DFT-LDA gives trigonal ZrNb3Al2C2 (P3m1) a volume of 14.7 Å3/atom.